Simulation summary

Compound & Symmetry & System & Functional & Remark & Result \\
\hline
AlN & P6$_{3}$mc & cleavage fracture on a (10$\bar{1}$0) plane decorated with C_Al substitutional defects, wurtzite phase, C areal density 1.62 nm⁻², i.e. 1 per 4 in-plane primitive cells, no net charge, cleavage between atomic layers separated by 1.79 Å, mixed Al/N termination on each side & HSE06 on r²SCAN geometries & not checked against measurements; may depend on the slab's thickness & change in relaxed work of separation per C atom (bulk-to-surface segregation energy, negative if embrittling) -3.75 eV; relaxed (W$_{sep}$ − W$_{sep}$,pure)/W$_{sep}$,pure -20.8 %; energy per unit cross-sectional area to cleave into two relaxed surfaces 3.70 J/m2 \\
WC & P$\bar{6}$m2 & Br in an interstitial position (Br$_\text{i}$), alternative low-energy site, Br kicks out a host C atom and occupies its site, coordinated by 6 W and 9 C, 0.07 Å from the nearest ideal C position, with host C displaced off-lattice & r²SCAN & - & ħω_min of the three Br normal modes (frozen host) 38 meV; Br vibrational energy ħω (middle of three modes, frozen host lattice) 39 meV; highest Br vibrational frequency ħω in the rigid-lattice approximation 41 meV \\
substitutional CH on the Se site in freestanding single-layer 1T-SnSe$_{2}$ & - & - & rev-vdW-DF2 & a lower bound, as the guest's own compounds aren't counted; not checked against measurements & formation energy in the neutral charge state in the Sn-rich limit, with C referenced to graphite and H to gas-phase H$_{2}$ 2.57 eV; formation energy in the neutral charge state in the Se-rich limit, with C referenced to graphite and H to gas-phase H$_{2}$ 2.98 eV \\
CuInP$_{2}$S$_{6}$-type monolayer of AgGaP$_{2}$Se$_{6}$ & - & with no polar displacement, on its own relaxed lattice & r²SCAN & not checked against measurements; it has no polar well & energy relative to the polar phase -0.01 meV per 10-atom cell \\
hydrogen-free a-SiOC containing 9 at.% carbon (Si$_{42}$C$_{10}$O$_{64}$ cell) & - & reaction Si-O + HBr → Si-Br + H-O of one molecule with one Si-O bond, scissile bond of 1.67 Å chosen to give a low-energy product, attacked Si center 4-fold coordinated by O, departing O 2-fold by Si with a bond angle of 133° & r²SCAN on r²SCAN+rVV10 geometries & the same calculation in r2SCAN+rVV10 missed its lab check on reaction energies; the glass is a bond-switching model & net reaction energy E$_{rxn}$ (reference: molecule in vacuum and empty glass matrix, negative values favorable) -0.78 eV \\
polar orthorhombic (Pca21) Hf$_{0.5}$Zr$_{0.5}$O$_{2}$ & - & in-plane cell vectors of the polar phase's (011) plane scaled by -2% biaxial strain, own orientation of lowest energy, one special quasi-random Hf$_{16}$Zr$_{16}$O$_{64}$ cell & r²SCAN+rVV10 & - & volume per cation 32.79 Å3; mean in-plane stress (tensile positive) -7.9 GPa \\
bare monoclinic WO3(001) & - & reaction InMe3 → InMe2* + Me* (dissociative adsorption), 1.08 nm² cell & rev-vdW-DF2//r²SCAN+rVV10 & not checked against measurements; charge probably enters the slab's conduction band, so it's sensitive to the k-mesh and method & energy of the product at the best site found, relative to the separated reactants -2.04 eV \\
GaAs(100)-(2×2), ending in As-S pairs & - & recoil ejection of AsS from the surface, kick along the outward normal to the group AsS as a whole with ligands that it shared with its neighbours, which has 2 As-Ga and 2 S-Ga bonds to the surface and whose As is outermost, 1.28 nm² cell at 0 K & r²SCAN & on a coarse k-mesh that may miss the band edges & calculated energy gap of the slab prior to the recoil event 1.44 eV \\
GaN(0001) with OH (θ = 0.75) and H$_{2}$O (θ = 0.25) coadsorbed on separate surface Ga atoms & - & etch step *Ga + *OH + HBr(g) → *Ga-Br + H2O(g) (HBr turning OH into H2O), periodic surface cell, 1.05 nm² in area & ωB97M-V//r²SCAN+rVV10 & not checked against measurements; a higher saddle may lie on the way; other bonds change too; the polar slab has an unscreened field; the saddle covers only a later part of the step; the saddle may be that of another motion; the surface is metastable, as it has a lower form & activation energy referenced to the starting configuration of the path 0.19 eV; relative energy of the transition state, with the separated reactants as zero -0.47 eV \\
beta-Si$_{3}$N$_{4}$ & - & P atom occupying a Si lattice site (P$_\text{Si}$), q = -3, off-site relaxation to a geometry resembling P_i + neighboring vacancy & GGA-PBEsol & - & minimum phosphorus–nitrogen separation within the combined coordination environment of P and its starting site 1.79 angstrom; P–N bond-stretching force constant (closest N atom among the neighbours of P and of its original site) 10.7 eV/Å²; distance r(P–N) to the 2nd nearest of the N atoms adjacent to P or to its site before relaxation 1.80 angstrom; spring constant for stretching between phosphorus and the 2nd closest nitrogen atom adjacent to it or to its initial position 12.6 eV/Å²; minimum phosphorus–silicon separation within the combined coordination environment of P and its starting site 2.25 angstrom; P–Si bond-stretching force constant (closest Si atom among the neighbours of P and of its original site) 7.4 eV/Å² \\
reaction [Ge(H$_{2}$O)$_{4}$]²⁺ + C$_{4}$H$_{4}$O$_{6}$²⁻ ⇌ [Ge(C$_{4}$H$_{4}$O$_{6}$)(H$_{2}$O)] + 3 H$_{2}$O in aqueous solution & - & ligand, in any protonation state: L-tartrate & LC-ωPBE-D3(BJ)/SMD//B3LYP-D4 with no outer waters & the same calculation in ωB97M-V/SMD missed its lab check; the method's mean absolute error on like measurements is 10.4 log units & log10 of the stability constant at 25 °C 29.0 \\
near-interface dangling-bond defect on a Si atom bonded to three C atoms, in SiO$_{2}$ on the polar (0001)/(000-1) surfaces of 4H-SiC & - & 0.8 Å into the 4H-SiC from interface 1, the Si face, (0001), of 4H-SiC against SiO2, total charge 0, reaction: Si-H → bare Si + H on a nearby anion & RPBE & one path at one site in one model; the end is hardly a minimum; the same calculation in HSE06 missed its lab check & reverse activation energy 0.01 eV; energy of reaction (final minus initial state) 2.81 eV \\
polar orthorhombic (Pca21) Hf0.75Zr0.25O2 with La on 6.25% of the cation sites and compensating vacancies on 1.56% of the O sites & - & stress-free, one quasi-random Hf23Zr7La2O63 cell, lowest unconstrained path found for polarization reversal in 32 formula units & r²SCAN & not checked against measurements & ferroelectric switching barrier 46.7 meV per formula unit \\
bare Si0.5Ge0.5(100), with buckled dimers (p(2×2)) & - & surface Si atom (bonded to Si and 2 Ge, and to Cl of the adsorbate; 0.4 Å below the adsorbate-free surface's top heavy atom) beside reacted TiCl4 (split into Cl3Ti (on Ge and Si) and Cl (on Si)), coverage 0.82 per nm² & r²SCAN ΔSCF on r²SCAN+rVV10 geometries & its lab check passed, but had no case like this; one random arrangement of the alloy; other products may be lower & binding energy E$_{b}$ of the silicon 2p3/2 level with respect to the vacuum level of the surface without adsorbates (calibrated to one measured line) 104.75 eV; Si 2p3/2 chemical shift referenced to the substrate's own Si 2p3/2 line 0.54 eV; initial-state contribution to the Si 2p3/2 core-level shift relative to the substrate peak 0.39 eV; Si 2p3/2 final-state shift vs. the substrate line 0.15 eV \\
clean Ge(111)-(2×2) with adatoms & - & reaction GeH3C4H9(g) → GeH2C4H9* + H* (dissociative adsorption; GeH2C4H9 goes to the Ge adatom and H to the Ge rest atom) at an adatom and the nearest rest atom (bare Ge and bare Ge), slab model with a 1.66 nm² lateral cell & r²SCAN+rVV10 & - & d(Ge–Ge) at the TS (bond formed) 2.84 angstrom; TS distance between the H and Ge atoms that become bonded 1.82 angstrom; TS bond length of the Ge–H bond that is cleaved 1.81 angstrom; lower bound on the imaginary mode frequency at the first-order saddle point 642 cm⁻¹ \\
amorphous InGaO_x (In/Ga = 3/1) & - & O atom (bonded to 3 In and 1 Ga; 2.65 Å from the defect) at an O vacancy (charge +2; the missing O was bonded to 2 In and 2 Ga; nearest metals Ga at 2.0 Å, Ga at 2.1 Å, In at 2.6 Å, In at 2.7 Å and In at 3.6 Å) & HSE06 on r²SCAN geometries & such values missed their lab check; a learned potential made the glass & ¹⁷O quadrupolar coupling constant C_Q -2.57 MHz \\
gas-phase abstraction Ru(EtCp)2 + F → Ru(cyclo[C(CH2CH2)CHCHCHCH])(EtCp) + HF & - & - & ωB97M-V//ωB97X-D3(BJ) & this method missed its lab check on transition metals' reaction enthalpies & enthalpy of reaction at 298 K -139.3 kJ/mol; free enthalpy of reaction Δ$_{r}$G at 100 °C and 1 bar -149.3 kJ/mol; free enthalpy of reaction Δ$_{r}$G at 200 °C and 1 bar -152.6 kJ/mol; free enthalpy of reaction Δ$_{r}$G at 300 °C and 1 bar -156.0 kJ/mol; free enthalpy of reaction Δ$_{r}$G at 400 °C and 1 bar -159.6 kJ/mol \\
ceria (CeO2) & Fm-3m & interstitial Fe & HSE & - & distance between Fe and its nearest neighbor O in the 0 charge state 2.20 angstrom \\
C replacing O near the interface of an amorphous HfO$_{2}$ layer on amorphous InGaZn$_{4}$O$_{7}$ & - & in the amorphous InGaZn$_{4}$O$_{7}$, 3.7 Å away from interface 1 & HSE & one site in one model; the glass itself may hold the carrier; a nearby site is lower; a lower state of another sort isn't counted; includes a wider rearrangement of the stack; an unsure charge correction; this method missed its lab check & Fermi level above the amorphous InGaZn$_{4}$O$_{7}$ VBM at which charge states +6 and +4 have equal formation energy 0.17 eV \\
breakdown of RuCl2(CO) already adsorbed on Al/Ru-terminated RuAl(110) into RuCl2* and CO* & - & - & harmonic transition-state theory on RPBE//rev-vdW-DF2 & the saddle has no imaginary mode on a rigid slab; the saddle is mainly another motion than the bond's breaking & log10 k$_{fwd}$ (s⁻¹) at 200 °C 10.3; log10 k$_{fwd}$ (s⁻¹) at 300 °C 10.7; log10 k$_{fwd}$ (s⁻¹) at 400 °C 11.0; log10(k$_{rev}$/s⁻¹) at 300 °C, per site at unit coverages 5.2 \\
cubic In$_{2}$O$_{3}$ & - & Ti atom occupying an In lattice site paired with the In vacancy (Ti$_\text{In}$–V$_\text{In}$), first In site 6-coordinate by O, mean 2.18 Å, second In site 6-coordinate by O, mean 2.19 Å, spin-only moments 2 μB (charge +2) and 1 μB (charge +1) & DD-r²SCAN & the same atoms are lower as another defect & total mass-weighted distortion ΔQ (+2/+1) 2.99 amu^½ Å; largest atomic displacement between the +2 and +1 charge states 0.17 angstrom \\
HfO$_{2}$ & Pca2$_{1}$ & Ti atom occupying a Hf lattice site paired with the O vacancy (Ti$_\text{Hf}$–V$_\text{O}$), charge -2, spin 1, on the O site with 4 Hf at a mean 2.18 Å, about C1 symmetry, nucleus: Hf with 7 O at 2.05 to 2.23 Å, 3.5 Å from the atom with the most spin & PBEsol on HSE06 geometries & the electron may be partly the host's own & spin density integrated over the atom's Voronoi cell 0.009 electrons \\
Au monomer at an A step (square microfacet) on Ir(111) & - & - & GGA-PBEsol & the same calculation in r2SCAN+rVV10 missed its lab check on metal adatoms & E$_{ads}$(step foot) relative to the gas-phase atom (negative = exothermic) -4.257 eV \\
monoclinic ZrO$_{2}$ & - & Ti atom occupying a Zr lattice site paired with the O vacancy (Ti$_\text{Zr}$–V$_\text{O}$), charge +1, spin 1/2, on the O site with 3 Zr at a mean 2.09 Å, about C1 symmetry, nucleus: O with 1 Ti at 1.95 Å and 2 Zr at 2.11 to 2.17 Å, 1.95 Å from the atom with the most spin & HSE & - & ¹⁷O HFC principal value A$_{ii}$ (lowest in magnitude) 1.45 MHz; intermediate-magnitude principal value of the ¹⁷O hyperfine tensor 5.47 MHz; principal component of A(¹⁷O) with the largest absolute value 7.71 MHz; core-polarization contribution to the ¹⁷O isotropic hyperfine coupling constant -1.84 MHz \\
amorphous In-Ga-Zn oxide (In:Ga:Zn = 2:3:1) & - & O atom (bonded to 3 In and 1 Zn; 3.16 Å from the defect) at interstitial H (charge -1; as H on metal; nearest metals Ga at 1.6 Å, In at 2.0 Å, Zn at 3.0 Å, Ga at 3.1 Å and In at 3.5 Å) & HSE06 on r²SCAN geometries & such values missed their lab check; a learned potential made the glass; usually not the lowest form at this charge; includes a lasting rearrangement of the glass & ¹⁷O quadrupolar coupling constant C_Q -1.51 MHz \\
amorphous In-Zn oxide (In:Zn = 5:1) & - & O atom (bonded to 4 In; 2.74 Å from the defect) at interstitial H (charge +1; as a hydroxyl; nearest metals Zn at 2.5 Å, Zn at 2.5 Å, In at 2.7 Å, In at 2.7 Å and In at 2.8 Å) & r²SCAN & not checked against measurements; a learned potential made the glass; without the cell's charged background, about 0.2 eV higher per unit of positive charge; with the core hole its sign may differ & O 1s XPS binding energy shift (initial-state approximation) referenced to the mean of all O sites in the defect-free film -0.11 eV; defect-induced initial-state shift in the O 1s binding energy of the same atom -0.19 eV \\
TiAl & P4/mmm & (110) face, L1₀ ordered, 16.9 Å slab, 1×1 in-plane cell, relaxed, split between planes 1.41 Å apart, Al outermost on one side and Ti on the other, Ti atom lying 1.29 Å below the top Al-side atom & r²SCAN & r2SCAN probably overstates the clean faces' magnetism & outward displacement from the ideal bulk position 0.03 angstrom; in-plane displacement from the bulk position 0.00 angstrom; Bader effective charge Q 0.78 e; minimum Ti-Al distance 2.786 angstrom; local magnetic moment 0.06 Bohr magnetons \\
amorphous GaZnO_x (Ga/Zn = 2/1) & - & O atom (bonded to 2 Ga and 1 Zn; 3.10 Å from the defect) at an O vacancy holding one H (charge +1; as H on metal; the missing O was bonded to 2 Ga and 2 Zn; nearest metals Ga at 2.2 Å, Zn at 2.4 Å, Ga at 2.4 Å, Zn at 2.6 Å and Ga at 3.5 Å) & LAK on r²SCAN geometries & such values missed their lab check; a learned potential made the glass & ¹⁷O quadrupolar coupling constant C_Q 4.55 MHz \\
amorphous In-Ga-Zn oxide (In:Ga:Zn = 1:3:2) & - & O atom (bonded to 3 Ga and 1 Zn; 3.87 Å from the defect) at interstitial H (charge +1; as a hydroxyl; nearest metals Zn at 2.2 Å, Zn at 2.4 Å, In at 2.6 Å, Zn at 2.6 Å and Ga at 2.9 Å) & LAK on r²SCAN geometries & such values missed their lab check; a learned potential made the glass & ¹⁷O quadrupolar coupling constant C_Q -2.12 MHz \\
fivefold site on the (100) surface of ScF$_{3}$ & - & ligand transfer F* + AlCl(CH3)2 → CH3* + AlFCl(CH3), which hands CH3 to a top Sc atom (originally bonded to 5 F; already with 2 CH3 in place of as many F), periodic surface cell, 1.62 nm² in area & rev-vdW-DF2//r²SCAN+rVV10 & not checked against measurements; other bonds change too & energy of the adsorbed product state with respect to the separated reactants 0.34 eV \\
Dy2O3 & Ia-3 & Na on Dy's site, on the 8a site with 6 O neighbours at a mean 2.28 Å & r²SCAN & - & net atomic charge of Na from Bader analysis, defect charge state 0 0.87 e; net atomic charge of Na from Bader analysis, defect charge state -2 0.88 e \\
Mo$_{3}$Al & Pm$\bar{3}$n & Cu atom occupying an Al lattice site (Cu$_\text{Al}$), chemical-potential range limited by precipitation of the pure elements or by vacancies forming spontaneously, without other compounds as competing phases & RPBE on r²SCAN geometries & not checked against measurements & heat of solution of bulk copper at the Mo-rich limit 0.43 eV; heat of solution of bulk copper at the Al-rich limit 1.36 eV \\